DFT results

r2SCAN run on CdSeS [P213] finished: E_b (hydrogenic acceptor) = 44.2 meV, orbit radius of an acceptor-bound hole in the hydrogenic model = 11.5 angstrom, ionisation energy of a hydrogen-like donor = 40.1 meV, effective donor Bohr radius a_D = 12.6 angstrom, static permittivity ε_s in the screened Coulomb potential of a point charge = 14.4
r2SCAN run on CsLa₃In₂Se₆ [P1̄, no. 2] finished: E_b (hydrogenic acceptor) = 106.0 meV, orbit radius of an acceptor-bound hole in the hydrogenic model = 5.4 angstrom, static permittivity ε_s in the screened Coulomb potential of a point charge = 13.4
r2SCAN+rVV10 run on Ba₂LaAg₅Se₆ [C2/m, no. 12] finished: E_b (hydrogenic acceptor) = 70.3 meV, orbit radius of an acceptor-bound hole in the hydrogenic model = 7.3 angstrom, ionisation energy of a hydrogen-like donor = 67.6 meV, effective donor Bohr radius a_D = 7.5 angstrom, static permittivity ε_s in the screened Coulomb potential of a point charge = 14.0
r2SCAN run on Ta₃Sb₅O₁₆ [P1̄, no. 2] finished: E_b (hydrogenic acceptor) = 2.7 meV, orbit radius of an acceptor-bound hole in the hydrogenic model = 28.7 angstrom, ionisation energy of a hydrogen-like donor = 1.1 meV, effective donor Bohr radius a_D = 66.6 angstrom, static permittivity ε_s in the screened Coulomb potential of a point charge = 101.5